r²SCAN gives the tetragonal Pb4CdTe5(110) surface (I4/m) (d_slab = 14.2 Å) a mean nearest-neighbour distance of 3.002 Å, a film thickness t from the outermost nuclear positions of 12.39 Å and a minimum interatomic distance of 2.845 Å.
PBE gives the rhombohedral RuNi(11-20) surface (R-3m) (d_slab = 9.2 Å) a mean nearest-neighbour distance of 2.507 Å, a film thickness t from the outermost nuclear positions of 7.637 Å and a minimum interatomic distance of 2.473 Å.